First-principles data

Q: What does DFT (LDA) give for ScAlO3 (scandium aluminate) (Pm-3m, cubic)?
A: The harmonic mean of the directional hole effective masses is 0.632 m₀.

Q: What does DFT-r2SCAN give for SrSbO2Br (P2_1/m, monoclinic)?
A: The harmonic mean of the directional hole effective masses is 1.066 m₀.

Q: What does DFT-PBEsol give for Mo2MnMgO8 (P2, monoclinic) (m/n superlattice, m = 1, n = 1)?
A: The harmonic mean of the directional hole effective masses is 0.910 m₀ and the largest atomic spin magnetic moment is 4.111 μB.

Q: What does DFT-r2SCAN give for HgBeSi2As4 (I-4, tetragonal)?
A: The harmonic mean of the directional hole effective masses is 0.191 m₀.

Q: What does DFT-PBEsol give for Ta2GdLaO8 (P2, monoclinic) (m/n superlattice, m = 1, n = 1)?
A: The harmonic mean of the directional hole effective masses is 1.984 m₀ and the largest atomic spin magnetic moment is 6.785 μB.

Task: estimate the GLLB-SC result for ordered ZnS0.25Se0.75 (I-42m, tetragonal).
Answer: harmonic mean of the directional hole effective masses 0.302 m₀

Task: estimate the HLE17 result for InScAg2S4 (P222_1, orthorhombic) (m/n superlattice, m = 2, n = 2) (remark: doubtful).
Answer: harmonic mean of the directional hole effective masses 2.316 m₀

Task: estimate the DFT-r2SCAN result for ordered AgAuSn0.5Ge0.5O2 (P-1, triclinic) (m/n superlattice, m = 2, n = 2) (remark: doubtful).
Answer: harmonic mean of the directional hole effective masses 0.493 m₀

Q: What does DFT-HSE06 give for alpha-cristobalite germanium dioxide (P4_12_12, tetragonal)?
A: The harmonic mean of the directional hole effective masses is 2.844 m₀.

Q: What does DFT-r2SCAN give for Sr4SbBiO (I4mm)?
A: The harmonic mean of the directional hole effective masses is 0.288 m₀.

Task: estimate the vdW-DF2 result for Al2Te3 (I41md).
Answer: harmonic mean of the directional hole effective masses 0.441 m₀

Task: estimate the MS0 result for BiSbNb2O8 (Cm, monoclinic) (m/n superlattice, m = 1, n = 1) (remark: doubtful).
Answer: harmonic mean of the directional hole effective masses 2.590 m₀

Task: estimate the DFT-PBEsol result for Pb2CaTe3 (Immm, orthorhombic).
Answer: harmonic mean of the directional hole effective masses 0.154 m₀

Q: What does WC give for SnS2 (tin disulfide) (I-42d, tetragonal)?
A: The harmonic mean of the directional hole effective masses is 0.694 m₀.

Q: What does DFT-HSE06 give for BiCs2SbTe4 (Pm, monoclinic) (m/n superlattice, m = 2, n = 2)?
A: The harmonic mean of the directional hole effective masses is 1.212 m₀.

Task: estimate the DFT-r2SCAN result for Sc2SeSF2 (Pmm2, orthorhombic) (m/n superlattice, m = 3, n = 3).
Answer: harmonic mean of the directional hole effective masses 0.525 m₀

Q: What does DFT-r2SCAN give for t-lanthanum vanadate (remark: doubtful)?
A: The harmonic mean of the directional hole effective masses is 1.566 m₀.

Q: What does DFT-r2SCAN give for ordered SrYAgSe0.5S0.5Te2 (Amm2, orthorhombic)?
A: The harmonic mean of the directional hole effective masses is 0.401 m₀.

Task: estimate the mTASK result for Sr3Pb3N2Bi2 (P-3m1, trigonal) (m/n superlattice, m = 2, n = 2) (remark: doubtful: the gap is so narrow that the bands may be inverted).
Answer: harmonic mean of the directional hole effective masses 0.148 m₀

Q: What does BLYP give for SrCaMo2O8 (I-4) (1 + 1 superlattice) (remark: doubtful)?
A: The harmonic mean of the directional hole effective masses is 2.408 m₀.

Task: estimate the DFT-r2SCAN result for SnVO4 (P-42_1m, tetragonal) (m/n superlattice, m = 2, n = 2) (remark: doubtful).
Answer: harmonic mean of the directional hole effective masses 4.084 m₀

Q: What does DFT-HSE06 give for ZnMgPN3 (Cm, monoclinic) (m/n superlattice, m = 2, n = 2)?
A: The harmonic mean of the directional hole effective masses is 1.979 m₀.

Task: estimate the TASK result for ordered In0.5Ga0.5P0.5As0.25Sb0.25 (P-4, tetragonal) (m/n superlattice, m = 2, n = 2).
Answer: harmonic mean of the directional hole effective masses 0.180 m₀

Task: estimate the mBJ result for NbSe2H (R3m, rhombohedral).
Answer: harmonic mean of the directional hole effective masses 1.009 m₀

Q: What does DFT-PBEsol give for PtFr2H2 (I4/mmm, tetragonal) (remark: doubtful)?
A: The harmonic mean of the directional hole effective masses is 0.958 m₀.

Q: What does DFT-r2SCAN give for GaAlAgS3Br (Cm, monoclinic) (m/n superlattice, m = 1, n = 1) (remark: doubtful)?
A: The harmonic mean of the directional hole effective masses is 1.159 m₀.

Task: estimate the DFT-PBEsol result for TaZn2N3 (Cmc2_1, orthorhombic).
Answer: harmonic mean of the directional hole effective masses 1.349 m₀

Task: estimate the DFT-PBEsol result for CuLiBaO2 (Imma, orthorhombic) (m/n superlattice, m = 1, n = 1).
Answer: harmonic mean of the directional hole effective masses 0.875 m₀

Task: estimate the mBJ result for Ba4AgAuO4F2 (C2/m).
Answer: harmonic mean of the directional hole effective masses 2.734 m₀

Q: What does HISS give for Cs2Al2BiAsH2 (P3m1) (1 + 1 superlattice)?
A: The harmonic mean of the directional hole effective masses is 0.198 m₀.

Q: What does DFT (LDA) give for Cd2SiGeN4 (I-4) (3 + 3 superlattice)?
A: The harmonic mean of the directional hole effective masses is 1.013 m₀.

Q: What does DFT-PBEsol give for LiSeAsS (Pm, monoclinic)?
A: The harmonic mean of the directional hole effective masses is 0.280 m₀, the shear modulus (VRH average) is 23.23 GPa, the E_VRH is 57.64 GPa, the Poisson's ratio (Hill) is 0.241, the aggregate compressional wave velocity V_P is 4.093 km/s and the polycrystalline transverse sound velocity is 2.392 km/s.